DFT results

hexagonal lanthana (P3̄m1), Zr-on-La substitution adjacent to an Al-on-La substitution, charge 0, spin 1/2, about Cs symmetry, nucleus: Zr with 5 O at 2.05 to 2.34 Å and 1 Al at 3.12 Å, part of the defect and with the most spin
functional: DFT-HSE06
remark: hardly checked against measurements for such a metal; this charge is never the stable one; the orbital term is left out, and may be large; the isotropic part lacks core polarization
⁹¹Zr anisotropic hyperfine coupling constant b (A∥ = a + 2b): -4.82 MHz

bare monoclinic ZrO₂(1̄11), reaction SiH(NMe2)3 → SiH(NMe2)2* + NMe2* (dissociative adsorption), 1.33 nm² cell
functional: r2SCAN+rVV10
new Si-O bond length in the product: 1.63 Å
new N-Zr bond length in the product: 2.13 Å

hydroxylated wurtzite ZnO(0001), with 5.6 bridging OH per nm², surface Zn atom (bonded to 3 O, and to O of the adsorbate; 1.2 Å below the adsorbate-free surface's top heavy atom; one of 2 alike) beside intact adsorbed H2O2, coverage 0.92 per nm²
functional: PBEsol ΔSCF on r2SCAN+rVV10 geometries
remark: the slab has an unscreened polarization field; the slab's own field lowers the top's lines by roughly 0.2 eV against the substrate's; its calibration, in a metal, may not carry over; at best metastable, as a reacted form is lower; a bond of the surface opens
Zn 2p3/2 binding energy (referenced to the vacuum level of the adsorbate-free surface, calibrated to one measured line): 1024.15 eV

amorphous AlN, reaction Al-N + H2S → Al-SH + H-N of one molecule with one Al-N bond, at one 1.81 Å bond picked for a low transition state and for a low product, with the attacked Al bonded to 4 N, and the leaving N to 4 Al at angles of 86°, 109° and 126° to the bond, at the transition state
functional: r2SCAN+rVV10
remark: a learned potential made the glass; other bonds change too; the attacked bond doesn't fully break
Bader charge on the attacked Al atom: 2.42 e
partial charge (Bader) on the leaving N: -2.22 e
AIM charge on the sulfur atom from the reactant molecule: -0.52 e
q_Bader(transferred H): 0.18 e

4H-silicon carbide, C self-interstitial adjacent to a vanadium-on-Si substitution, 4H polytype, charge +2, spin 1/2, on the quasi-cubic site of Si, about Cs symmetry, nucleus: Si with 4 C at 1.87 to 1.90 Å, 4.09 Å from the atom with the most spin, mean of 2 alike
functional: DFT-HSE06
remark: the isotropic part lacks core polarization
²⁹Si principal hyperfine coupling constant (smallest in magnitude): -8.61 MHz
intermediate-magnitude principal value of the ²⁹Si hyperfine tensor: -8.80 MHz
²⁹Si HF tensor principal value Aii (largest in magnitude): -15.4 MHz

reaction ZrCpCl3* + Si* → ZrCpCl2* + SiCl* on Si-terminated ZrSi2(021) (axes c < a < b)
functional: optB88-vdW//rev-vdW-DF2
remark: this method puts whole depositions too far uphill
ΔEr (each adsorbed species calculated separately): -0.50 eV

clean monoclinic HfO₂(1̄11) surface, band of the symmetric C-H stretch of CH3 bonded to N (the higher in wavenumber of 2 such; 2 modes per cell) at the reacting site after the step SiMe2(NMe2)2 → SiMe2(NMe2)* + NMe2*, 1.3 nm² cell
functional: r2SCAN+rVV10
remark: such values missed their lab check in r2SCAN+rVV10; the product may have lower forms
ω_harm (intensity-weighted mean): 2986 cm⁻¹
anharmonic wavenumber ν̃_anh (Morse approximation): 2855 cm⁻¹
harmonic wavenumber after deuteration (H → D): 2147 cm⁻¹

Ga-Zn-O in the amorphous phase (Ga:Zn at. ratio 1:5), O atom (bonded to 4 Zn; 3.74 Å from the defect) at an O vacancy (charge +2; the missing O was bonded to 4 Zn; nearest metals Zn at 1.6 Å, Zn at 1.9 Å, Zn at 2.2 Å, Zn at 2.5 Å and Zn at 3.1 Å)
functional: HSE06 on r2SCAN geometries
remark: such values missed their lab check; a learned potential made the glass; includes a lasting rearrangement of the glass; the sign means little, as η is near 1
C_Q(¹⁷O): 1.47 MHz

α-cristobalite SiO₂(101) with a single-silanol density of 4.9 nm⁻², band of the Si-O stretch of OH bonded to Si (3 modes per cell) at the reacting site after the step Si-O-H* + HfCl4 → Si-O-HfCl3* + HCl (earlier: SiCl4 binds at O-H and loses Cl as HCl, then H2O replaces the grafted group's Cl with OH, releasing HCl (three times)), 1.6 nm² cell
functional: rev-vdW-DF2
remark: the product may have lower forms
average bond length for the stretching mode: 1.641 Å

cobalt (Fm3̄m), Ti-C pair (Ti on Co's site and interstitial C), 108-site supercell
functional: DFT-r2SCAN
remark: not checked against measurements; r2SCAN overstates cobalt's moment; only an order of magnitude, with no vibrational entropy
log10 of the equilibrium association constant K = [XY]/([X][Y]) in dilute solution at 100 °C (pair and free-solute concentrations per host atom): 4.9
log10 of the equilibrium association constant K = [XY]/([X][Y]) in dilute solution at 400 °C (pair and free-solute concentrations per host atom): 3.1

ruthenium aluminide (Pm3̄m), In-on-Ru substitution, rich limits set by the pure elements or spontaneous vacancies, ignoring other compounds
functional: optB86b-vdW on r2SCAN geometries
remark: not checked against measurements
defect formation energy of dissolved In, Ru-rich chemical potentials, bulk In reference: 1.14 eV
defect formation energy of dissolved In, Al-rich chemical potentials, bulk In reference: -0.12 eV

orthorhombic-phase (100) Hf₀.₅Zr₀.₅O₂ on top of a-SiO₂, Si atom (bonded to 3 O at 1.63 to 1.64 Å and 1 Si at 2.33 Å; 1.3 Å from the defect's centre; 5.2 Å into the amorphous SiO2 from the interface) at an O vacancy (charge 0; 5.8 Å into the amorphous SiO2 from the interface) in a stack
functional: DFT-HSE06
remark: one small model of the interface; the alloy is an ordered stand-in
Si IAO charge (ground state): 1.37 e

Ag-doped Mo(111) (one substitutional Ag in the topmost layer)
functional: RPBE on rescaled rev-vdW-DF2 geometries
remark: the same calculation in rev-vdW-DF2 missed its lab check on pure metals
substitutional formation energy E_form (Ag supplied by solid silver, Mo removed to solid molybdenum): -0.25 eV
energy change on moving the impurity to this site from an equivalent site 5.2 Å below the surface: -2.52 eV

pristine Rh(111), Br atom (bonded to Ti, and to 2 Rh of the surface; one of 2 alike) of intact adsorbed TiBr4, coverage 1.01 per nm²
functional: r2SCAN on r2SCAN+rVV10 geometries
remark: partly dissociated, with a bond stretched by over 18%
atoms-in-molecules (AIM) charge on Br in the ground state: -0.43 e
Q_Bader of Br (final state, incl. core-hole charge): 0.00 e
increase in the adsorbate's Bader electron population with the core hole (an overestimate of the charge transfer): 0.69
difference between the highest and lowest initial-state Br 3d5/2 shifts of like atoms: 0.10 eV

ScF₃(100), fivefold site, ligand transfer F* + AlCl(CH3)2 → Cl* + AlF(CH3)2, which hands Cl to a top Sc atom (originally bonded to 5 F; already with 2 Cl in place of as many F), 1.62 nm² cell
functional: r2SCAN+rVV10
remark: other bonds change too
Cl-Sc separation at the saddle point (bond formed in the reaction): 2.48 Å
Al-F separation at the saddle point (bond formed in the reaction): 2.08 Å
Al-Cl separation at the saddle point (bond broken in the reaction): 2.70 Å
lower bound on the imaginary frequency of the first-order saddle point: 78 cm⁻¹

In-Ga-Zn oxide (amorphous, 3:2:1 metal atomic ratio), In atom (bonded to 6 O at 2.06 to 2.41 Å) (the lower in coupling of 2 such), defect-free, quenched sample 4
functional: HSE06 on r2SCAN geometries
remark: such values missed their lab check, which had only other elements; a learned potential made the glass
¹¹⁵In C_Q: -318 MHz

amorphous InGaZnO4 with 6.9 OH per nm², band of the O-H stretch of hydrogen-bonded OH bonded to Ga and In (one mode per cell) at the reacting site before the step O-MoO2Cl* + H2O → O-MoO2(OH)* + HCl (earlier: MoO2Cl2 binds at O-H and loses Cl as HCl), 1.2 nm² cell
functional: r2SCAN+rVV10
remark: such values missed their lab check in r2SCAN+rVV10; one small patch, and a learned potential made the glass
harmonic frequency: 3372 cm⁻¹
harmonic wavenumber after deuteration (H → D): 2459 cm⁻¹

HfZrO4 (Pc), Y on Zr's site next to Y on Zr's site, polar orthorhombic phase, Hf and Zr in alternate (001) planes, charge -1, spin 1/2, about C1 symmetry, nucleus: Hf with 7 O at 2.09 to 2.25 Å, 2.1 Å from the atom with the most spin
functional: DFT-HSE06
remark: this charge is never the stable one; the isotropic part lacks core polarization
¹⁷⁷Hf isotropic hyperfine parameter a_iso: -19.9 MHz
¹⁷⁷Hf anisotropic hyperfine parameter b (A∥ = a + 2b): -0.68 MHz

dissociation of adsorbed Co(CO)₄ into adsorbed Co(CO)₃ and CO on the Al/Co-terminated CoAl(110) surface bearing 3.3 C₂H₅ per nm², 0.91 nm² cell
functional: harmonic transition-state theory on RPBE//rev-vdW-DF2
remark: the barrier may be too high, as the path starts above the reactants' lowest state; may be too fast, as any rise to the separated fragments isn't counted
log10 γ (reaction probability per gas-phase collision with the surface, no blocking by the layer, 300 °C): 0.0

In-Ga-Zn oxide (amorphous, 10:1:1 metal atomic ratio), O atom (bonded to 4 In at 2.10 to 2.27 Å), defect-free, quenched sample 6
functional: HSE06 on r2SCAN geometries
remark: such values missed their lab check; a learned potential made the glass
C_Q(¹⁷O): 2.24 MHz

CH₃CH(CH₃)NCHCH₃ adsorbate on NiAl(100), Al-terminated
functional: detailed balance with unit sticking on optB88-vdW//rev-vdW-DF2
remark: the same calculation in rev-vdW-DF2 missed its lab check on binding energies
log10(k_des/s⁻¹) at 200 °C: -7.9
log10(k_des/s⁻¹) at 300 °C: -3.3
log10(k_des/s⁻¹) at 400 °C: 0.0

vanadium disilicide (P6₂22), free-standing 1.17 nm diameter [2-1-10] nanowire, 39 atoms per repeat, as V13Si26
functional: PBEsol on rescaled r2SCAN geometries
remark: not checked against measurements; partly reconstructed from the ideal cut
energy per atom relative to the bulk crystal at 0 K: 0.662 eV/atom
effective surface energy γ_eff at 0 K (excess energy per nominal area): 2.49 J m-2

germanium (100)-(2×1) surface, dimer dangling bonds each saturated by one H, reaction Ge-H* + Si2Cl6 → Ge-Cl* + SiH(SiCl3)Cl2 (ligand's swap with surface hydrogen; SiCl3 = trichlorosilyl), 1.28 nm² cell
functional: HSE06-D3(BJ)//r2SCAN+rVV10 with a ωB97M-V cluster correction
remark: not checked against measurements
activation barrier relative to the adsorbed state: 1.49 eV
ETS − E(separated reactants): 0.77 eV
reverse barrier height with respect to the products in their adsorbed state: 1.34 eV
energetic span δE, max(Ej − Ei) with state j after state i, desorption included: 1.49 eV

reaction Co(Me-amd)2* → Co(Me-amd)* + Me-amd* on Si-terminated CoSi2(111) precovered with 8.1 Cl per nm², 1.49 nm² cell, Me-amd: N,N'-dimethylacetamidinate
functional: rev-vdW-DF2
remark: this method missed its lab check on clean surfaces' barriers; the surface itself rearranges; the layer rearranges into a higher form than its reference, and a lower one may exist; only an estimate, as no saddle converged
apparent activation energy relative to the gas-phase reactant: 1.26 eV

orthorhombic yttrium fluoride (Pnma), H-on-F substitution, on the 8d site with 3 Y + 8 F neighbours at a mean 2.55 Å
functional: r2SCAN with HSE06 band edges
remark: the carriers may be the host's own; a charge may not be stable
zero-phonon energy for hole capture at a centre of charge -1: 9.42 eV
relaxation energy for hole capture in charge state -1: 1.67 eV
average phonon energy ⟨ħω⟩ for hole trapping at a defect of charge -1: 51 meV
lower bound on the HR factor for hole capture at charge -1: 32.9
classical barrier for nonradiative hole capture in charge state -1: 8.99 eV
full width at half maximum of the emission band at 300 K for hole capture at charge -1: 0.79 eV

H at an interstitial site near the interface between (11̄00)-oriented 4H-SiC and its SiO₂ overlayer, 5.6 Å into the 4H-SiC from interface 2, bonded to 1 C at charge +1, bonded to 4 Si at charge -1
functional: TASK
remark: one site in one model; the same calculation in HSE06 missed its lab check
Hubbard U of the defect level, U_eff, with q = 0 as the middle charge state: -1.52 eV

Al₃Ir (P6₃/mmc), free-standing 3.1 nm thick (0001) film, 24 atomic layers, both faces Al-terminated and cut 1.32 Å above the next Al/Ir layer, 300 K, current along [11-20]
functional: PBEsol on rescaled r2SCAN geometries
remark: not checked against measurements
width-normalized ballistic conductance at ΔEF = -0.2 eV: 12.6 G₀/nm
width-normalized ballistic conductance at ΔEF = -0.1 eV: 12.6 G₀/nm
width-normalized ballistic conductance at ΔEF = +0.1 eV: 12.3 G₀/nm
width-normalized ballistic conductance at ΔEF = +0.2 eV: 12.6 G₀/nm

Ni(PF₃)₄* → Ni(PF₃)₃* + PF₃* on Ni/Si-terminated NiSi(111) with 2.6 Si/nm² preadsorbed, 1.54 nm² cell
functional: rev-vdW-DF2
remark: this method missed its lab check on clean surfaces' barriers
energy barrier for the surface reaction from the adsorbed initial state: 0.98 eV
apparent activation energy relative to the gas-phase reactant: 0.44 eV

wurtzite GaN (P63mc), O on N's site next to interstitial H, net spin 0 μB at charge +2 and 1 μB at charge +1, in a metastable form at charge +2
functional: DFT-r2SCAN
remark: one charge is never the lowest (negative U); the pair isn't bound at some charges; such energies were too low in their lab check
vertical defect-to-conduction-band transition energy, initial charge +1: 1.13 eV
vertical emission energy for radiative hole capture at charge state +1: 1.23 eV

Ga-Zn-O in the amorphous phase (Ga:Zn at. ratio 1:2), Zn atom (bonded to 5 O at 1.96 to 2.30 Å), defect-free, quenched sample 3
functional: DFT-r2SCAN
remark: such values missed their lab check; a learned potential made the glass
⁶⁷Zn quadrupolar coupling constant C_Q: 20.0 MHz
electric field gradient asymmetry parameter: 0.59

AP-stacked bilayer of GaSe-structured AlS with the AbbA CbbC stacking sequence, sites lettered from the bottom, anions in capitals
functional: DFT (LDA)
remark: not checked against measurements
VB edge position relative to E_vac on the upper side: -6.181 eV
conduction-band minimum (CBM) measured from the upper-surface vacuum level: -4.422 eV

diffusion of the Sc self-interstitial along the coincidence interface of Al3Sc(111) with N-terminated wurtzite AlN(000-1), matched at 4:13 surface cells, rotated by 13.9°, AlN strained by 3.2% and 3.2%
functional: DFT-PBEsol
remark: the same calculation in r2SCAN missed its lab check; an idealized interface; the defect's lowest form includes an antisite, and might come apart; a path might leave an antisite behind; may depend on the cell's width
migration energy barrier in the [101̄] direction: 2.72 eV
migration energy barrier in the [1̄21̄] direction: 2.72 eV
minimum migration barrier over directions, relative to the bulk value: 1.90 eV
migration barrier in the easiest direction minus the bulk's, plus the segregation energy: -2.32 eV